Simulation summary

crystal, case, theory, remark, segregation energy from the same sort of site in bulk CuAl2 (negative if bound) (most stable site) [eV]
Zn substituting for Al at the Σ5 (310)[001] symmetric tilt grain boundary in θ-CuAl2, segregant areal density 1.1 nm^-2, r²SCAN, not checked against measurements; may include another fault beside the boundary, -0.23